Computed values

Calculations on platinum(II) sulfide (P4_2/m, no. 84) with DFT-r2SCAN yield an energy of formation of -0.51 eV/atom. When PtS (cooperite, P42/mmc) is measured, the formation enthalpy is -81.6 kJ/mol, or -0.423 eV/atom.